Formula & Symmetry & System & Theory & Remark & Result \\
\hline
Pd4Mg3Al & I4/mmm & - & r²SCAN+SOC & - & density of states within about 0.2 eV of the Fermi energy 0.389 states/eV per atom \\
Sr2AuO2I & R-3m & - & PBEsol+D3(BJ) & doubtful & directional harmonic mean hole mass ⟨1/m$_{h}$*⟩⁻¹ 6.178 m_e \\
BCaLiO$_{3}$ & P$\bar{1}$, no. 2 & - & r²SCAN & - & formation enthalpy -2.9 eV/atom \\
FeCuP & P4/nmm & - & r²SCAN & - & volume 12 Å3/atom \\
MgNScZr$_{2}$ & P4/mmm, no. 123 & biaxially strained by +2.4% in the (001) plane & HISS & - & volume 19 Å3/atom \\
CuLaSi & P6$_{3}$/mmc, no. 194 & ε = -4.5% along [11$\bar{2}$0], all other strain components zero & PET-OMat-S (machine-learned potential) & - & minimum optical phonon frequency ω$_{min}$ at the Γ point (imaginary modes negative) 71.38 cm^-1 \\
Br$_{3}$Mg$_{3}$P & Pm, no. 6 & - & r²SCAN & - & volume 30 Å3/atom \\
AsB$_{2}$N & P$\bar{4}$m2, no. 115 & under uniaxial strain of -0.8% in the [001] direction & optPBE-vdW & doubtful: the gap is so narrow that the bands may be crossed or inverted & calculated minimum direct band gap 0.110 eV \\